DFT results

Compound & Space group & Case & Theory & Remark & Result \\
\hline
NbVO$_{5}$ & Pnma & gallium on the vanadium site, site fraction 1/4 & r²SCAN+rVV10 & doubtful & total spin magnetic moment of the cell 2 μ_B \\
BaAg$_{2}$InSe$_{4}$ & I-42m & (100)-oriented surface, 10.8 Å thick film & r²SCAN+D3(BJ)-ATM+SOC & doubtful: it includes the strain energy of another functional's geometry & surface energy σ 0.51 J/m^2 \\
Cr$_{2}$As & P4/nmm & (100)-oriented surface, 10.5 Å thick film & PET-OMat-S (machine-learned potential) & - & surface energy σ 1.57 J/m^2 \\
Zn2CuGaS4 & I-42m & - & PBEsol & - & electron effective mass m* 0.15 m_0 \\
Co4Ni & Immm & (001) surface, 18.3 Å film & GAM & - & density of states within about 0.2 eV of the Fermi energy 1.180 states/eV per atom; spin polarisation near the Fermi level -77.34 %; largest atomic spin magnetic moment 1.909 μ_B \\
Ti$_{2}$WRu & P4/mmm & (110)-oriented surface, 8.7 Å thick film & optB88-vdW & - & density of states within about 0.2 eV of the Fermi energy 1.253 states/eV per atom \\
cubic perovskite SrFeO3 & Pm-3m & Mn substituting for Fe, 1 in 8 & r²SCAN+rVV10 & - & density of states within about 0.4 eV of the Fermi energy 0.139 states/eV per atom; spin polarisation near the Fermi level 19.66 %; total spin magnetic moment of the cell 30.59 μ_B; largest atomic spin magnetic moment 3.400 μ_B \\
KCaClBr$_{2}$ & Cmcm & - & HSE06 & - & lattice parameter along the a axis 4.285 Å; lattice parameter b 14.28 Å; length of lattice vector c 10.27 Å; ρ$_{calc}$ 2.902 g/cm³; average nearest-neighbor distance 2.903 Å; smallest interatomic separation 2.746 Å \\
Cs2SbOF5 & I4mm & neutral Cs vacancy, 36-atom cell, from the pure elements & PBEsol & - & E$_{f}$ 5.20 eV \\
NiSe & P6$_{3}$/m & (0001)-oriented surface, 5.6 Å thick film & r2SCAN & - & average nearest-neighbor distance 2.249 Å; separation of the film's two opposite outermost atomic planes 3.698 Å; smallest interatomic separation 2.239 Å \\
W$_{3}$Pd$_{13}$ & Amm2 & hafnium on the tungsten site (next to 11 Pd and 1 W), site fraction 1/6 & MACE-MPA-0 (machine-learned potential) & - & substitutional energy -2.85 eV \\
Co$_{5}$Ni$_{3}$Ag$_{2}$ & P3m1 & - & PBEsol & - & E$_{form}$ 0.21 eV atom⁻¹ \\
Mn$_{2}$Fe$_{5}$Co & I4mm & (100)-oriented surface, 3.9 Å thick film & PBEsol & doubtful & work function φ 4.87 eV \\
Fe$_{3}$PtPd$_{2}$ & Pmmm & (110)-oriented surface, 6.5 Å thick film & BEEF-vdW & doubtful: it includes the strain energy of another functional's geometry & surface energy σ 1.67 J/m^2 \\
Ba3Sr3Mg2 & Immm & - & HISS & - & theoretical energy gap 0.00 eV \\
CuCoS2 & R-3m & - & MACE-MPA-0 (machine-learned potential) & - & elastic stiffness c44 22.50 GPa; VRH Poisson's ratio 0.316 \\